DFT results

BaRbBr3(100) (Pmmn) (12.2 Å film) was studied in hybrid DFT (HSE06), where its calculated smallest direct gap equals 5.039 eV.
Co3NbTi2 (Imma) was studied in DFT (PBEsol), where its lowest optical phonon at the zone centre (negative if imaginary) equals -26.47 cm⁻¹.
Within hybrid DFT (HSE06), MgKSbCl6 (P312) is found to have a calculated band gap of 4.28 eV.
The (100) surface of CsPb2Cl5 (Immm) (8.7 Å film) was studied in r2SCAN+rVV10, where its electron affinity equals 2.94 eV.
Within DFT (LDA), the (001) surface of Rb2HgGeSe4 (I-42m) (6.9 Å film) (remark: doubtful: it includes the strain energy of another functional's geometry) is found to have a surface energy of 0.69 J/m².
Within DFT (LDA), the neutral Vac_Ge defect in cristobalite-type germanium dioxide (P41212) (24-atom cell) is found to have a net spin moment of the cell of 4 μB and a largest spin moment on one atom of 0.949 μB.
Rh3Ti5 (P4/mmm) was studied in DFT (r2SCAN), where its lattice constant a equals 3.071 Å and its lattice constant c equals 12.82 Å.
Within rVV10, a neutral Pt vacancy (next to 1 S and 5 Se) in TaPt2S2Se4 (Cm) (27-atom cell, from the pure elements) is found to have a formation energy of 1.45 eV.
The Be_B defect in AlLi2BS4 (I-4) (1 in 8) was studied in SCAN+rVV10 (remark: doubtful: it includes the strain energy of another functional's geometry), where its substitution energy equals 0.33 eV.
CoTiSi4 (R-3m) was studied in DFT (PBEsol), where its density of states within about 0.4 eV of the Fermi level equals 0.337 states/eV per atom.
Within hybrid DFT (HSE06), K2NiF4-type potassium tetrafluorozincate(001) (13.0 Å film) is found to have a calculated smallest direct gap of 7.369 eV.
Within r2SCAN+rVV10, Co2Ti2Y(100) (I4/mmm) (12.3 Å film) is found to have a density of states within about 0.2 eV of the Fermi level of 0.944 states/eV per atom.